Compound  System  Functional  Remark  Result
bare Si(111)-2×2 with adatoms  band of the scissor of SiH2 bonded to Cl and Si (one mode per cell) at the reacting site after the step SiH2Cl2(g) → SiH2Cl* + Cl* (at an adatom and the nearest rest atom (bare Si and bare Si)), A_cell = 1.5 nm²  r²SCAN+rVV10  not checked against measurements; the product may have lower forms  surface-normal component of the infrared intensity per cell 14 km/mol
β-Si3N4(0001) surface terminated with 6.0 NH2 and 6.0 NH per nm²  band of the bend of CH bonded to two C and Hf (mixed with the C-C stretch of CH bonded to two C and Hf; C-C stretch of CH3 bonded to C; the highest in wavenumber of 5 such; one mode per cell) at the reacting site after the step N-H* + Hf(MeCp)2Me(OMe) → N-Hf(MeCp)2(OMe)* + CH4, A_cell = 1.5 nm²  GGA-PBEsol  not checked against measurements; the product may have lower forms; rough, from few k-points  total in-plane IR intensity per cell (both components added) 16 km/mol
hydroxylated α-cristobalite SiO2(101) (single silanols, 4.9 OH/nm²)  band of the Si-O stretch of OH bonded to Si (mixed with the motion of the slab's own bonds; 4 modes per cell) at the reacting site after the step O-H* + SiMe3Cl → O-SiMe2Cl* + CH4, A_cell = 1.6 nm²  rev-vdW-DF2  not checked against measurements; the product may have lower forms  surface-normal component of the infrared intensity per cell 58 km/mol
InGaZnO4 (amorphous, surface OH: 6.9 nm⁻²)  band of the Zr-O stretch of O bonded to two Zn and Zr (mixed with the symmetric Zn-O stretch of O bonded to two Zn and Zr; one mode per cell) at the reacting site after the step O-ZrCl3* + H2O → O-ZrCl2(OH)* + HCl (earlier: ZrCl4 binds at O-H and loses Cl as HCl), A_cell = 1.2 nm²  r²SCAN+rVV10  not checked against measurements; one small patch, and a learned potential made the glass; other bonds also changed, which the equation doesn't show; the product may have lower forms  surface-normal component of the infrared intensity per cell 120 km/mol
Ru(0001) with no preadsorbed species  band of the up-and-down vibration of H bonded to three Ru (one mode per cell) at the reacting site after the step N2H4 → NHNH2* + H* (N2H4 dissociates at a bond to H), A_cell = 1.0 nm²  GGA-PBEsol  not checked against measurements; the product may have lower forms  surface-normal component of the infrared intensity per cell 0.1 km/mol
hydroxylated monoclinic HfO2(-111), with 2.3 terminal OH and 2.3 bridging OH per nm²  band of the Ru-C stretch of CH bonded to two C and Ru (mixed with the antisymmetric Hf-O stretch of O bonded to three Hf and Ru; symmetric Hf-O stretch of O bonded to two Hf and Ru; one mode per cell) at the reacting site after the step O-H* + RuCp2 → O-Ru(C5H5)* + CpH, 1.3 nm² cell  GGA-PBEsol  not checked against measurements; the product may have lower forms; less sure, as it couples to atoms that were held  surface-normal component of the infrared intensity per cell 0.6 km/mol
4H-SiC(0001), with one H on each top Si atom  band of the antisymmetric N-C stretch of CH3 bonded to N (mixed with the rock of CH3 bonded to N; 2 modes per cell) at the reacting site after the step Si-H* + Hf(NMe2)4 → Si-Hf(NMe2)3* + HNMe2, 1.0 nm² cell  GGA-PBEsol  not checked against measurements; the product may have lower forms  surface-normal component of the infrared intensity per cell 0.0 km/mol